Computed values

Within r²SCAN, CuZnGaSe3 (Cm) is found to have an elastic constant (C44) of 37.3 GPa, an elastic constant (C55) of 32.3 GPa, an elastic constant (C66) of 23.3 GPa, an elastic constant (C15) of -3.0 GPa, an elastic constant (C25) of -9.0 GPa and an elastic constant (C35) of 13.6 GPa.